DFT results

compound; symmetry; system; method; remark; formation energy [eV]
Sc4RuIr3; I4/mmm; neutral Sc vacancy, 32-atom cell, from the pure elements; SG4; doubtful: it includes the strain energy of another functional's geometry; 5.49
rhombohedral Al3Ca2Pd; R-3m, rhombohedral; neutral Al monovacancy, 24-atom supercell, elemental reference states; PBEsol; -; 1.57
monoclinic Cr2O8Sr3; C2, monoclinic; neutral Sr monovacancy (8-fold site), 26-atom supercell, elemental reference states; r2SCAN; -; 5.99
tetragonal AgIn2Nb; P4/mmm, tetragonal; neutral In monovacancy, 32-atom supercell, elemental reference states; MS-B86bl; doubtful: it includes the strain energy of another functional's geometry; 1.63
ScBiS2; P1; neutral S vacancy (site 4 of 4), 32-atom cell, from the pure elements; HSE06; doubtful: a reported test of magnetic order or of stability may not show what is said of it; 3.25
monoclinic Al2Hf3InNiRh2; Cm, monoclinic; neutral Al monovacancy, 27-atom supercell, elemental reference states; HSE06; doubtful: it includes the strain energy of another functional's geometry; 3.33
orthorhombic AuCdRbS2; Pcca, orthorhombic; neutral Au-on-Cd antisite defect, 40-atom supercell, elemental reference states; AM05; doubtful: it includes the strain energy of another functional's geometry; 2.14
Hf2Ta2C3N; Pmmm; neutral Ta-on-Hf antisite (next to 4 C and 2 N), 32-atom cell, from the pure elements; r2SCAN; doubtful; 1.33
tetragonal Pt9V2Zn; P4/mmm, tetragonal; neutral Pt monovacancy (site 3 of 4), 48-atom supercell, elemental reference states; N12; doubtful: it includes the strain energy of another functional's geometry; 2.15
monoclinic AlNbO5Sr; C2/c, monoclinic; neutral Al monovacancy, 32-atom supercell, elemental reference states; PET-OMat-S (machine-learned potential); -; 11.36
orthorhombic AuMg2Pt5; Pbam, orthorhombic; neutral Mg-on-Pt antisite defect (site 2 of 3), 32-atom supercell, elemental reference states; HSE06; doubtful: it includes the strain energy of another functional's geometry; -1.00
orthorhombic Ga2SnSrZn; Imm2, orthorhombic; neutral Ga monovacancy (5-fold site), 25-atom supercell, elemental reference states; OFR2; doubtful: it includes the strain energy of another functional's geometry; 1.14
rhombohedral Ag4AlMg3; R-3m, rhombohedral; neutral Mg-on-Al antisite defect, 32-atom supercell, elemental reference states; r2SCAN+D3(BJ); doubtful: it includes the strain energy of another functional's geometry; -0.23
Ca3Y3AgS8; R-3m; neutral Ag-on-Y antisite, 30-atom cell, from the pure elements; LDA; doubtful: it includes the strain energy of another functional's geometry; 5.15
trigonal Bi2SbSe3; P-3m1, trigonal; neutral Bi monovacancy (site 1 of 2), 36-atom supercell, elemental reference states; rVV10; -; 2.45
triclinic O12V5; P1, triclinic; neutral vanadium monovacancy (site 4 of 5), supercell size: 34 atoms, chemical potential limit: O-rich; WC; doubtful: it includes the strain energy of another functional's geometry; 2.77
orthorhombic Ba3Ge4; Cmmm, orthorhombic; neutral Ge monovacancy (site 1 of 4), supercell size: 28 atoms, chemical potential limit: Ba-rich; PBEsol; -; 0.16
Zr6TiC7; R-3m; neutral Zr vacancy (site 1 of 3), 42-atom cell, from the pure elements; SevenNet-0 (machine-learned potential); -; 7.65
monoclinic In2STe2; Cm, monoclinic; neutral In monovacancy, 35-atom supercell, elemental reference states; HSE06; doubtful: the cell, or its vacuum, may be too small for this result; 3.27
trigonal PSi; P-3m1, trigonal; neutral Si self-interstitial, supercell size: 36 atoms, chemical potential limit: P-rich; PET-OMat-S+D3(BJ) (machine-learned potential); -; 2.49
hexagonal Ge3Ta3Ti2; P63/mcm, hexagonal; neutral Ti monovacancy, 32-atom supercell, elemental reference states; HSE06; doubtful: it includes the strain energy of another functional's geometry; 2.17
tetragonal Cu2In2NiRhZr2; P-4m2, tetragonal; neutral Zr monovacancy, 32-atom supercell, elemental reference states; r2SCAN; -; 1.82
trigonal Hf2Se3TaTe3; P3m1, trigonal; neutral Hf monovacancy (next to 6 Te), 36-atom supercell, elemental reference states; HSE06+D3(BJ); doubtful: it includes the strain energy of another functional's geometry; 5.24
tetragonal AlPt2Ti; P4/mmm, tetragonal; neutral Ti monovacancy, 32-atom supercell, elemental reference states; PBEsol; -; 2.28
monoclinic Ag7Cu2; C2/m, monoclinic; neutral Ag monovacancy (site 2 of 4), supercell size: 36 atoms, chemical potential limit: Cu-rich; PBEsol; -; 1.06
tetragonal As2CuIn3Se2; P-4m2, tetragonal; neutral As monovacancy, 32-atom supercell, elemental reference states; PET-OMat-S (machine-learned potential); -; 2.07
triclinic Ga6InSb7; P1, triclinic; neutral Sb monovacancy (site 5 of 7), 28-atom supercell, elemental reference states; PET-OMat-S (machine-learned potential); doubtful: a label or description may not fit the structure that was computed; 2.35
rhombohedral N5NbTi3Zr; R3m, rhombohedral; neutral Nb-on-Zr antisite defect, 40-atom supercell, elemental reference states; r2SCAN+SOC; doubtful: it includes the strain energy of another functional's geometry; 1.14
cubic F6Fr2Ni; Fm-3m, cubic; neutral H interstitial, 36-atom supercell, elemental reference states; r2SCAN; doubtful: the cell's symmetry or starting geometry may have kept it from a lower structure; 2.19
Ge11SiC4; Pm; neutral Ge vacancy (site 7 of 11), 48-atom cell, from the pure elements; HSE06; doubtful: it includes the strain energy of another functional's geometry; 0.54
trigonal GeHInSr; P3m1, trigonal; neutral In monovacancy, 36-atom supercell, elemental reference states; r2SCAN+D3(BJ)-ATM; doubtful: it includes the strain energy of another functional's geometry; 2.62
orthorhombic Mg3MnO4; Cmmm, orthorhombic; neutral Mn monovacancy, 32-atom supercell, elemental reference states; PBEsol; -; 0.25